1. Yb3Ga5O12 garnet, at 300 K: r2SCAN upper cut-off frequency enclosing 50% of the integrated spectral thermal conductivity κ(ω) 45 1/cm, upper cut-off frequency enclosing 90% of the integrated spectral thermal conductivity κ(ω) 88 1/cm